Simulation summary

r2SCAN meta-GGA gives Ag2F6Th in Immm, No. 71 a mean net atomic charge of Ag from Bader analysis of 0.82 e, a mean net atomic charge of Th from Bader analysis of 3.02 e and a mean net atomic charge of F from Bader analysis of -0.78 e.